Calculated properties

Y3Tc5NiSi6 (F222) was studied in PBEsol, at 300 K with vibrations, where its volume at 300 K with vibrations by PBEsol equals 16.50 Å³ per atom.